DFT results

| crystal | case | theory | directionally averaged lattice contribution to the thermal conductivity at 600 K (DFT, r2SCAN) [W m⁻¹ K⁻¹] | lattice thermal conductivity along the least conductive direction at 600 K (BTE, r2SCAN) [W m⁻¹ K⁻¹] | κL anisotropy (max/min) at 600 K from the r²SCAN phonon BTE | mean relative phonon linewidth at 600 K (BTE, r2SCAN) [%] | fraction of the phonon thermal conductivity carried by interband tunneling at 600 K (r2SCAN BTE) [%] |
|---|---|---|---|---|---|---|---|
| normal spinel magnesium aluminate | temperature: 600 | Boltzmann equation in r²SCAN | 15.4 | 15.42 | 1.00 | 1.90 | 9.00 |
| YAP (yttrium orthoaluminate) | temperature: 600 | Boltzmann equation in r²SCAN | 5.65 | 5.02 | 1.22 | 3.40 | 16.00 |